Computed values

AlVNb2O8 [Cm, #8], magnetic ordering: ferromagnetic by r2SCAN → lattice constant a 12.37 Å, lattice constant b 3.793 Å, lattice constant c 6.582 Å, density 4.421 g/cm³, mean distance to the nearest neighbour 1.879 Å, β of the conventional cell 107.7 °
PtPd3Co4 [I4/mmm] by LDA → net magnetic moment 1.09 μB per atom